At the r²SCAN level, Ti4ON3 [Pm-3m, No. 221] shows an absolute Raman scattering efficiency of the strongest line of 0 ×10⁻⁹ per cm per sr and a differential Raman cross section per unit volume summed over all lines of 0 ×10⁻⁹ per cm per sr.
According to r²SCAN, NaYGeO4 [Pnma, No. 62] has an RMS atomic displacement (Ge, a axis, 298 K) of 0.068 Å, an RMS atomic displacement (Ge, b axis, 298 K) of 0.075 Å, an rms thermal displacement of Ge atoms parallel to c at 298 K of 0.067 Å, an RMS atomic displacement (O, a axis, 298 K) of 0.088 Å, an RMS atomic displacement (O, b axis, 298 K) of 0.093 Å and an rms thermal displacement of O atoms parallel to c at 298 K of 0.086 Å.
At the r²SCAN + SOC level, conduction electrons in Bi2Pt2O7 pyrochlore (remark: The undoped crystal's own electrons and holes change the coefficient by 10 μV/K or more up to 10¹⁸ per cm³ at 600 K and up to 10²⁰ at 900 K, and the second set's often at heavier doping and lower temperature too. Those values, of which some even have their sign reversed, hang on the gap, and on giving electrons and holes the same relaxation time. r2SCAN usually makes a gap too narrow. HSE06 gives these bands a gap of 1.83 eV) shows a 600 K Seebeck coefficient when doped to 1e+18 carriers per cubic centimeter of -591 μV/K, a 600 K Seebeck coefficient when doped to 1e+19 carriers per cubic centimeter of -616 μV/K, a 600 K Seebeck coefficient when doped to 1e+20 carriers per cubic centimeter of -421 μV/K and a 600 K Seebeck coefficient when doped to 1e+21 carriers per cubic centimeter of -224 μV/K.
At the r²SCAN level, Ru2As3P [Pm, No. 6] shows a Fröhlich coupling constant α for electrons of 0.342, an e⁻ polaron binding energy of 13 meV, an electron polaron effective mass of 0.80 mₑ, a Fröhlich coupling constant α for holes of 0.209, a binding energy of the hole polaron of 7.8 meV and a hole effective mass including the polaron correction of 0.29 mₑ.